Calculated properties

Calculations on Rh incorporated on the Hf sublattice in monoclinic hafnium dioxide [P21/c] (charge -2, spin 1/2, about C1 symmetry, nucleus: O with 3 Hf at 2.08 to 2.14 Å, 2.54 Å from the atom with the most spin) with DD-PBE0 on HSE06 geometries yield an isotropic ¹⁷O hyperfine coupling a of -37.8 MHz, an axial ¹⁷O hyperfine coupling b (A∥ = a + 2b) of -4.82 MHz and a net spin on the atom (in its Voronoi cell) of 0.039 electrons. With r2SCAN on HSE06 geometries, we obtain for W incorporated on the Hf sublattice in ordered Hf0.5Zr0.5O2 [Pc] (polar orthorhombic phase, Hf and Zr in alternate (001) planes, charge +1, spin 1/2, about C1 symmetry, nucleus: O with 1 W at 2.06 Å, 2 Zr at 2.17 to 2.32 Å and 1 Hf at 2.28 Å, 2.06 Å from the atom with the most spin) (remark: in a test radical the isotropic part was over 25% off the all-electron value) an isotropic ¹⁷O hyperfine coupling a of -3.52 MHz and an axial ¹⁷O hyperfine coupling b (A∥ = a + 2b) of -4.73 MHz.